Computed values

At the r²SCAN level, the Ga8CoTb2(001) surface (P4/mmm, tetragonal) (2 Ga termination above Co) shows a work function Φ of 4.11 eV.